Calculated properties

- Y$_2$MgAs$_2$Te (P4/nmm, tetragonal): r2SCAN+rVV10 crystal density 5.32 g/cm3, energy relative to competing phases 33 meV atom⁻¹, cohesive energy of the solid 4.72 eV/atom, density of states at the Fermi energy 0.03 per eV per atom
- Pd3Se2 (R32): r2SCAN+rVV10 elongation of the equilibrium morphology 1, particle flatness (Wulff model) 1.13, fractional area of the dominant set of symmetry-equivalent faces on the Wulff polyhedron 33 %, area-weighted mean surface energy from the Wulff construction 0.87 J m⁻², formation energy of a 5 nm nanoparticle -0.172 eV/atom, equilibrium crystal shape (ECS) sphericity Ψ 0.95
- scandium oxide (C2/m, monoclinic), (100) slab: r2SCAN+rVV10 ionization potential 6.85 eV
- Sr4YO4N (I4/m): r2SCAN meta-GGA volume 16.7 Å^3/atom
- HgAl$_8$B$_{14}$ (P$\bar{6}$m2, hexagonal): r2SCAN meta-GGA total magnetic moment per atom 0.00 μB/atom
- ThSiSe (P21/m): r2SCAN meta-GGA crystal density 7.82 g/cm3, cohesive energy of the solid 5.73 eV/atom, density of states at the Fermi energy 0.077 per eV per atom; vs experiment: ThSiSe (tetragonal, P4/nmm): density 7.99 g/cm³ (X-ray density)
- Pb$_3$TiO$_5$ (Pmc2$_1$, orthorhombic): r2SCAN meta-GGA volume 16.8 Å^3/atom
- Sc$_2$AgZn (P4/mmm, tetragonal), (001) slab: r2SCAN meta-GGA surface formation energy 1.44 J m⁻²
- zinc metaborate (R$\bar{3}$, rhombohedral): r2SCAN+rVV10 calculated band gap 5.57 eV
- NdBCSe (Cmce): r2SCAN+rVV10 crystal density 6.51 g/cm3
- ZnGa$_2$Se$_2$S$_2$ (P$\bar{4}$2m, tetragonal): G0W0 with spin-orbit coupling calculated band gap 2.84 eV
- Cu$_2$TiTe$_4$ (P$\bar{3}$m1, trigonal): r2SCAN+D4 volume 25.5 Å^3/atom
- ScZnPO (R$\bar{3}$m, rhombohedral): HSE06 hybrid DFT calculated band gap 1.45 eV
- ordered In$_{0.5}$Ga$_{0.25}$Al$_{0.25}$P (Pc, monoclinic): HSE06 hybrid DFT calculated band gap 2.31 eV; vs experiment: In0.5Ga0.25Al0.25P (alloy, F-43m): band gap 2.25 eV (disordered alloy, at direct-indirect crossover composition)
- potassium fluoride (Fm$\bar{3}$m, cubic): DFT (PBEsol) crystal density 2.58 g/cm3, energy relative to competing phases -499 meV atom⁻¹; vs experiment: density 2.48 g/cm³ (carobbiite)
- SrCa3N2F2 (R-3m): HSE06 hybrid DFT total magnetic moment per atom 0.00 μB/atom
- Mg$_{15}$BeSnSi$_{15}$As$_{24}$P$_8$ (P1, triclinic), (110) slab: r2SCAN meta-GGA surface formation energy 0.77 J m⁻²
- Ba3YPd4 (P21/m): r2SCAN meta-GGA E$_f$ -0.62 eV/atom
- Ga$_2$Nb$_5$N$_4$ (P$\bar{6}$m2, hexagonal): r2SCAN meta-GGA total magnetic moment per atom 0.00 μB/atom
- Pb2ZnSi2O7 (Fddd): r2SCAN, of the electrons alone, at long wavelengths optical birefringence 0.065, refractive index 1.940
- Ba$_2$Bi$_2$O$_5$ (P2$_1$/c, monoclinic): the study of doping limits (r2SCAN, against HSE06's band edges) n-type pinning energy below the CBM 0.25 eV, VBM-referenced Fermi energy at the hole-doping limit 0.85 eV
- Ba$_8$Bi$_8$AtCl$_{39}$ (P2, monoclinic): r2SCAN meta-GGA (remark: or more) electron effective mass in the heaviest direction 50 m0
- WPt$_4$ (I4/m, tetragonal), (301) slab: r2SCAN meta-GGA surface formation energy 2.25 J m⁻²
- Mg2CrWO6 (P1): r2SCAN+U energy to create one oxygen vacancy on a crystal facet 4.34 eV